Calculated properties

Q: What does r2SCAN give for Mg4InGa in C2/m?
A: The volume-normalized absorption cross section of a small nanosphere in water (400–700 nm) is 5.3 μm²/μm³ and the volume-normalized absorption cross section of a small nanosphere in water (700–1350 nm) is 2.3 μm²/μm³.

Task: estimate the r2SCAN result for Zr6TaRh5 in Immm.
Answer: volume-normalized absorption cross section of a small nanosphere in water (400–700 nm) 15 μm²/μm³ and volume-normalized absorption cross section of a small nanosphere in water (700–1350 nm) 3.8 μm²/μm³

Q: What does r2SCAN give for intermetallic YTa$_2$Ga$_4$ in I4/mmm?
A: The volume-normalized absorption cross section of a small nanosphere in water (400–700 nm) is 11 μm²/μm³ and the volume-normalized absorption cross section of a small nanosphere in water (700–1350 nm) is 5.9 μm²/μm³.

Task: estimate the r2SCAN+rVV10 result for PtIrTe6 in R-3.
Answer: volume-normalized absorption cross section of a small nanosphere in water (400–700 nm) 11 μm²/μm³ and volume-normalized absorption cross section of a small nanosphere in water (700–1350 nm) 3.6 μm²/μm³

Task: estimate the r2SCAN result for Mg3IrPd2Sn3 in P-62m.
Answer: volume-normalized absorption cross section of a small nanosphere in water (400–700 nm) 17 μm²/μm³ and volume-normalized absorption cross section of a small nanosphere in water (700–1350 nm) 5.0 μm²/μm³

Q: What does r2SCAN give for intermetallic Li$_2$Ag$_4$InGa in P4/mmm?
A: The volume-normalized absorption cross section of a small nanosphere in water (400–700 nm) is 33 μm²/μm³ and the volume-normalized absorption cross section of a small nanosphere in water (700–1350 nm) is 1.1 μm²/μm³.

Q: What does r2SCAN give for intermetallic Ca$_2$Pd$_2$Cd in Immm?
A: The volume-normalized absorption cross section of a small nanosphere in water (400–700 nm) is 30 μm²/μm³ and the volume-normalized absorption cross section of a small nanosphere in water (700–1350 nm) is 7.5 μm²/μm³.

Task: estimate the r2SCAN result for BaTiRhP₂ in I4̄m2.
Answer: volume-normalized absorption cross section of a small nanosphere in water (400–700 nm) 14 μm²/μm³ and volume-normalized absorption cross section of a small nanosphere in water (700–1350 nm) 7.4 μm²/μm³

Task: estimate the r2SCAN result for intermetallic Zr$_6$RhGa$_2$ in P$\bar{6}$2m.
Answer: volume-normalized absorption cross section of a small nanosphere in water (400–700 nm) 14 μm²/μm³ and volume-normalized absorption cross section of a small nanosphere in water (700–1350 nm) 5.5 μm²/μm³

Q: What does r2SCAN give for Hf4CN3 in R-3m?
A: The volume-normalized absorption cross section of a small nanosphere in water (400–700 nm) is 53 μm²/μm³ and the volume-normalized absorption cross section of a small nanosphere in water (700–1350 nm) is 1.1 μm²/μm³.

Q: What does r2SCAN give for intermetallic Sr$_3$Ag$_8$ in Immm?
A: The volume-normalized absorption cross section of a small nanosphere in water (400–700 nm) is 36 μm²/μm³ and the volume-normalized absorption cross section of a small nanosphere in water (700–1350 nm) is 5.4 μm²/μm³.

Q: What does r2SCAN give for intermetallic NbPt$_{12}$Al$_3$ in P4/mmm?
A: The volume-normalized absorption cross section of a small nanosphere in water (400–700 nm) is 8.8 μm²/μm³ and the volume-normalized absorption cross section of a small nanosphere in water (700–1350 nm) is 2.7 μm²/μm³.

Q: What does r2SCAN give for intermetallic Zr$_3$RhCu$_2$ in Cmmm?
A: The volume-normalized absorption cross section of a small nanosphere in water (400–700 nm) is 22 μm²/μm³ and the volume-normalized absorption cross section of a small nanosphere in water (700–1350 nm) is 4.4 μm²/μm³.

Task: estimate the r2SCAN result for Sc4Ni2PtAu in R-3m.
Answer: volume-normalized absorption cross section of a small nanosphere in water (400–700 nm) 25 μm²/μm³ and volume-normalized absorption cross section of a small nanosphere in water (700–1350 nm) 8.4 μm²/μm³

Q: What does r2SCAN give for Mg2PdSn2 in C2/m?
A: The volume-normalized absorption cross section of a small nanosphere in water (400–700 nm) is 12 μm²/μm³ and the volume-normalized absorption cross section of a small nanosphere in water (700–1350 nm) is 5.1 μm²/μm³.

Task: estimate the r2SCAN result for V$_4$Nb$_2$Si$_3$C$_3$ in C2/c.
Answer: volume-normalized absorption cross section of a small nanosphere in water (400–700 nm) 14 μm²/μm³ and volume-normalized absorption cross section of a small nanosphere in water (700–1350 nm) 5.3 μm²/μm³

Q: What does r2SCAN give for intermetallic Nb$_3$IrPt$_2$ in P4/mmm?
A: The volume-normalized absorption cross section of a small nanosphere in water (400–700 nm) is 11 μm²/μm³ and the volume-normalized absorption cross section of a small nanosphere in water (700–1350 nm) is 4.3 μm²/μm³.

Q: What does r2SCAN give for BaAgIn5 in P4/mmm?
A: The volume-normalized absorption cross section of a small nanosphere in water (400–700 nm) is 16 μm²/μm³ and the volume-normalized absorption cross section of a small nanosphere in water (700–1350 nm) is 2.8 μm²/μm³.

Task: estimate the r2SCAN result for NiCu6Ga in I4/mmm.
Answer: volume-normalized absorption cross section of a small nanosphere in water (400–700 nm) 23 μm²/μm³ and volume-normalized absorption cross section of a small nanosphere in water (700–1350 nm) 3.5 μm²/μm³

Q: What does r2SCAN give for intermetallic Ba$_3$Zn$_3$Bi in P6$_3$/m?
A: The volume-normalized absorption cross section of a small nanosphere in water (400–700 nm) is 21 μm²/μm³ and the volume-normalized absorption cross section of a small nanosphere in water (700–1350 nm) is 7.6 μm²/μm³.

Task: estimate the r2SCAN result for the tantalum gallium carbide Ta$_4$GaC$_2$ in Cmcm.
Answer: volume-normalized absorption cross section of a small nanosphere in water (400–700 nm) 13 μm²/μm³ and volume-normalized absorption cross section of a small nanosphere in water (700–1350 nm) 4.6 μm²/μm³

Task: estimate the r2SCAN result for intermetallic LaRhPt$_2$ in R$\bar{3}$m.
Answer: volume-normalized absorption cross section of a small nanosphere in water (400–700 nm) 13 μm²/μm³ and volume-normalized absorption cross section of a small nanosphere in water (700–1350 nm) 3.6 μm²/μm³

Task: estimate the r2SCAN result for Y2Sc in I4/mmm.
Answer: volume-normalized absorption cross section of a small nanosphere in water (400–700 nm) 21 μm²/μm³ and volume-normalized absorption cross section of a small nanosphere in water (700–1350 nm) 6.3 μm²/μm³

Task: estimate the r2SCAN result for intermetallic YRuGa$_3$ in Pm$\bar{3}$m.
Answer: volume-normalized absorption cross section of a small nanosphere in water (400–700 nm) 13 μm²/μm³ and volume-normalized absorption cross section of a small nanosphere in water (700–1350 nm) 4.6 μm²/μm³